DFT results

Calculations on S_Ni in the outermost plane of δ-Ni2Si(100) (Ni termination) (shortest axis b, longest axis c, sulfur relaxes out of the lattice site) with BEEF-vdW on rescaled rev-vdW-DF2 geometries (remark: the same calculation in rev-vdW-DF2 missed its lab check on pure metals; run without spin, though it may be magnetic; metastable, as the impurity lies lower away from the site) yield a segregation energy relative to the equivalent site 4.4 Å below the surface (negative if this site is favored) of -3.76 eV. With PBEsol on r2SCAN geometries, we obtain for Mn replacing Sc at an intrinsic superlattice stacking fault with (111) fault plane in ScAl3 in Pm-3m (rigid-body shift (1/3)[-1-12]) (remark: not checked against measurements; the reference site may not be converged) an E_seg at the site nearest the fault plane, negative for binding of -0.179 eV. Calculations on Y substituting for In at the I1 intrinsic stacking fault on (0001) in InN in P6_3mc (net charge 0 e) with DFT (r2SCAN) (remark: not checked against measurements) yield an E_seg at the site nearest the fault plane, negative for binding of 0.004 eV, a ΔE_seg (most favorable site near the fault, negative = segregation favored) of 0.002 eV and a Δγ per 1% of sites (dilute random solution estimate) of 1.4 mJ/m². With r2SCAN (VASP), we obtain for interstitial Na at the intrinsic stacking fault on (111) in AlP in F-43m (charge +1) (remark: not checked against measurements; uncertain by about 0.005 eV from the potential step across the fault) a minimum segregation energy over sites in the planar fault, for the side of the polar fault on which the defect has the lower energy, negative if bound to the fault of -0.610 eV. Calculations on N_Si at the (110) APB in SiC in F-43m (after shear displacement parallel to the boundary plane, starting from the ideal structure, defect charge q = +1) with HSE06 on r2SCAN geometries (remark: not checked against measurements; the reference site may not be converged) yield an E_seg at the site nearest the fault plane, negative for binding of -2.895 eV. With RPBE on r2SCAN geometries, we obtain for S on Pt's site at the coherent twin boundary on (111) in Pt in Fm-3m (remark: not checked against measurements; a lower structure may be missing) an E_seg at the site nearest the fault plane, negative for binding of -0.127 eV. With PBEsol on r2SCAN geometries, we obtain for the Ru vacancy at the top of the slip by 1/3[-12-10] on (10-10) in Ru in P63/mmc (remark: not checked against measurements) an E_seg at the site nearest the fault plane, negative for binding of -0.379 eV and a ΔE_seg (most favorable site near the fault, negative = segregation favored) of -0.577 eV. With DFT (r2SCAN), we obtain for Zn solute atom at an B lattice site, coherent TB on (111), in BN in F-43m (rotation-type twin, total supercell charge -1) (remark: not checked against measurements) a dopant segregation energy at the site closest to the fault plane, taken from the side of the polar fault with the lower dopant energy, negative values meaning segregation is favored of -0.150 eV.